Calculated properties

compound	symmetry	method	r2SCAN Eg w/ SOC [eV]
Pt3TeO8	P6_3mc	r²SCAN+SOC	0.44
C10H16ClN2S4Sb	P-1	r²SCAN+SOC	2.90
Tl2UO4	I4/mmm	r²SCAN+SOC	1.28
Ba3Lu2O5F2	I4/mmm	r²SCAN+SOC	3.64
C5H11NO2	Pnma	r²SCAN+SOC	5.40
RbHI	C2/m	r²SCAN+SOC	4.62
Ca2CuNSe	P4/mmm	r²SCAN+SOC	0.45
Bi3TiTaO9	P21	r²SCAN+SOC	2.80
C22H16N2O12	P-1	r²SCAN+SOC	3.05
NaMgIrH4	P2_1/m	r²SCAN+SOC	1.21
HfPN3	C2/c	r²SCAN+SOC	2.74
C6H4N2S4	P21/c	r²SCAN+SOC	2.21
KCdSb	P4/nmm	r²SCAN+SOC	0.00
LaSc3S6	P2_1/m	r²SCAN+SOC	0.96
Sr3SbAs	Pmmn	r²SCAN+SOC	1.14
C8H12O3	P-1	r²SCAN+SOC	5.47